Calculated properties

Within ωB97M-V/SMD//B3LYP-D4, the intermediate in the aqueous cleavage of the Si-O bond of Si(OH)F2-OSiH3 (a cluster model of SiO2) by OH⁻ (2 further explicit waters, etchant at 1 mol/L, associative path; at this point: adduct) is found to have a Si-O Wiberg bond order (bond to the leaving group) of 0.67, an intrinsic atomic orbital charge on the central Si of 1.95 e and an intrinsic atomic orbital charge on the leaving O of -1.03 e.
Within PBEsol on rescaled r2SCAN geometries, N trapped at a vacancy of Mo in Mo2C (Pbcn) (N next to 5 Mo, host C displaced off the lattice sites, including the vacancy's formation, N taken from NH3 with release of H2, removed Mo referred to the pure element) (remark: not checked against measurements) is found to have a solution energy (without zero-point energy) of 3.46 eV and a solution energy (with zero-point energy from r2SCAN) of 3.05 eV.
interstitial oxygen near the interface between amorphous HfO₂ and the underlying amorphous InGaZnO₄ (site in a-InGaZnO₄ at 4.5 Å from interface no. 2, bound to 2 O in the +2 state and to 1 In plus 2 Zn in the -2 state, Fermi energy at the a-InGaZnO₄ valence band edge, vs. O₂ molecules) was studied in DFT (r2SCAN) (remark: one site in one model; the defect moves or rebonds away from this site; not converged with the cell's size; its depth differs with its charge; not checked against measurements), where its formation energy (charge -2) equals 3.01 eV.
Within r2SCAN+rVV10, the reaction Si-O + H2S → Si-SH + H-O of one molecule with one Si-O bond in low-k organosilicate glass (SiCOH) with a 1:3 CH3:Si ratio (Si₃₀C₁₀O₅₅H₃₀ supercell) (at one 1.63 Å bond picked for a low product, with the attacked Si bonded to 3 O and 1 C, and the leaving O to 2 Si at an angle of 151° to the bond, at the transition state) (remark: the glass is a bond-switching model) is found to have a Bader charge of the attacked Si of 2.98 e, a Bader charge of the leaving O of -1.54 e, a Bader charge of the molecule's S of -0.51 e and a Bader charge of the transferred H of 0.54 e.
the reaction CN* → C* + N* on Al-terminated D023-ZrAl3(110) was studied in harmonic transition-state theory on RPBE//rev-vdW-DF2, where its log10 of the forward rate constant in s⁻¹ (200 °C) equals -5.3, its log10 of the forward rate constant in s⁻¹ (300 °C) equals -2.2, its log10 of the forward rate constant in s⁻¹ (400 °C) equals -0.1 and its log10 of the backward rate constant in s⁻¹ (300 °C, per site at unit coverages) equals -2.6.
A Bi atom occupying a Zn lattice site in MgZn₇Se₈ (F4̄3m) (atomically ordered alloy, substitution at the 4b Wyckoff site, 4 neighbouring Se atoms, average site–Se distance 2.47 Å) was studied in hybrid DFT (HSE06) (remark: a further charge may be stable), where its highest stable charge equals 1 e and its lowest stable charge equals 0.00 e.
Within HISS + one-dimensional multiphonon theory with HSE06 coupling, the Ga–vacancy complex (Ga_{Al}–V_{O}) in corundum (Al₂O₃) (total magnetic moment 0 μB for q = 0 and 1 μB for q = -1) (remark: such values missed their lab check badly, and real capture can be far faster) is found to have a direct multiphonon capture cross-section at 300 K (electron capture at charge 0) of 1.1e-15 cm².
Co on the Si sublattice at the (101) twin in C54 TiSi₂ (1.24 solutes/nm², a < b < c setting) was studied in r2SCAN + Landauer transport (remark: this method missed its lab check on pure metals' clean boundaries; what a magnetic solute adds depends strongly on the functional; the functionals differ on the solute's moment; may not be converged), where its specific resistance of one spin channel alone (spin up) equals 2.28 fΩ m² and its specific resistance of one spin channel alone (spin down) equals 2.53 fΩ m².